Simulation summary

When SnTl₂F₆ [Fm-3m, No. 225] is calculated with HSE, the calculated smallest valence-to-conduction band separation at the same k-point is 5.73 eV.

When RbCH4(HF2) [Imm2] is calculated with HSE, the calculated smallest valence-to-conduction band separation at the same k-point is 8.59 eV.

We ran HSE on Mg₄LaRbAs₄ [C2/c, No. 15] and found that its calculated smallest valence-to-conduction band separation at the same k-point is 1.74 eV.

When NaLiLu2O4 [R-3m] is calculated with HSE, the calculated smallest valence-to-conduction band separation at the same k-point is 5.88 eV, the calculated density is 7.43 g/cc and the formation energy with respect to competing phases is 46 meV/atom.

We ran HSE on Sn₂Pd₂VSc [I-42d, No. 122] and found that its calculated smallest valence-to-conduction band separation at the same k-point is 0.89 eV.

When NaLi2As [Fm-3m] is calculated with HSE, the calculated smallest valence-to-conduction band separation at the same k-point is 2.41 eV.

We ran HSE on YNaF₄ [P3, No. 143] and found that its calculated smallest valence-to-conduction band separation at the same k-point is 9.95 eV.

We ran r2SCAN+rVV10 on TiNF [Imma, No. 74] and found that its calculated smallest valence-to-conduction band separation at the same k-point is 1.32 eV.

When ZnCa₂As₂ [Cmc2₁, No. 36] is calculated with HSE, the calculated smallest valence-to-conduction band separation at the same k-point is 1.64 eV.

When orthoferrite FeYbO₃ [Pnma, No. 62] is calculated with r2SCAN+U, the calculated smallest valence-to-conduction band separation at the same k-point is 0.50 eV. In experiments on it, the optical gap is 2.1 eV (orthorhombic).

We ran HSE on LiCuS [Fddd] and found that its calculated smallest valence-to-conduction band separation at the same k-point is 2.66 eV, its calculated density is 3.35 g/cc and its formation energy with respect to competing phases is 0 meV/atom.

We ran GGA-PBE on VNa₃Cl₆ [P-31c, No. 163] and found that its calculated smallest valence-to-conduction band separation at the same k-point is 0.26 eV.

When KC₂N₃ [P-62m, No. 189] is calculated with HSE, the calculated smallest valence-to-conduction band separation at the same k-point is 4.28 eV.

When LuAgZnTe3 [R3m] is calculated with HSE, the calculated smallest valence-to-conduction band separation at the same k-point is 2.08 eV.

When Li₇Si₂NO₁₀ [Cm, No. 8] is calculated with HSE, the calculated smallest valence-to-conduction band separation at the same k-point is 7.31 eV.

We ran GGA-PBE on LiCs₂SbS₄ [C2, No. 5] and found that its calculated smallest valence-to-conduction band separation at the same k-point is 2.16 eV.

We ran r2SCAN+rVV10 on CsNaPtS2 [Cmc21] and found that its calculated smallest valence-to-conduction band separation at the same k-point is 2.03 eV.

We ran HSE on RbY2SbS5 [Cmc21] and found that its calculated smallest valence-to-conduction band separation at the same k-point is 2.36 eV.

We ran r2SCANh on Ca2YNbO6 [P21] and found that its calculated smallest valence-to-conduction band separation at the same k-point is 5.27 eV, its calculated density is 4.59 g/cc and its formation energy with respect to competing phases is 15 meV/atom.

We ran HSE on Al₃Be₄LiN₆ [P-3m1, No. 164] and found that its calculated smallest valence-to-conduction band separation at the same k-point is 5.54 eV.

When VTiMn₂O₆ [Pc, No. 7] is calculated with r²SCAN, the calculated smallest valence-to-conduction band separation at the same k-point is 0.25 eV.

We ran HSE on TaLiO₃ [Pnna, No. 52] and found that its calculated smallest valence-to-conduction band separation at the same k-point is 4.72 eV. In experiments on TaLiO3 (R3c), the smallest direct gap is 4.9 eV (298 K).

We ran HSE on Al₂TlPS₆ [I4/mcm, No. 140] and found that its calculated smallest valence-to-conduction band separation at the same k-point is 3.06 eV.

When Ba2Fe5O8(BO3) [P3] is calculated with HSE, the calculated smallest valence-to-conduction band separation at the same k-point is 3.51 eV and the calculated density is 4.93 g/cc.

When AgLuOSe [P4/nmm, No. 129] is calculated with HSE, the calculated smallest valence-to-conduction band separation at the same k-point is 1.90 eV.

When Fe₄Cu₃TbO₁₂ [Im-3, No. 204] is calculated with r2SCAN+U (remark: 4f levels left out), the calculated smallest valence-to-conduction band separation at the same k-point is 0.97 eV.

We ran HSE on Lu3AlO6 [R-3] and found that its calculated smallest valence-to-conduction band separation at the same k-point is 6.26 eV, its calculated density is 8.65 g/cc and its formation energy with respect to competing phases is 34 meV/atom.

When MoSrRa₂O₆ [Fm-3m, No. 225] is calculated with HSE, the calculated smallest valence-to-conduction band separation at the same k-point is 3.49 eV.

When Hf₃Ba₂O₈ [Cmmm, No. 65] is calculated with r2SCANh, the calculated smallest valence-to-conduction band separation at the same k-point is 5.02 eV, the calculated band gap including spin-orbit coupling is 4.79 eV, the calculated density is 8.43 g/cc and the formation energy with respect to competing phases is 60 meV/atom.

We ran HSE on cubic LaOF [F-43m, No. 216] and found that its calculated smallest valence-to-conduction band separation at the same k-point is 6.72 eV.

We ran HSE on Pd₂BiKO₄ [P4/mmm, No. 123] and found that its calculated smallest valence-to-conduction band separation at the same k-point is 1.78 eV and its calculated density is 7.46 g/cc.

We ran GGA-PBE on GaPdLiF₆ [P-31c, No. 163] and found that its calculated smallest valence-to-conduction band separation at the same k-point is 1.49 eV.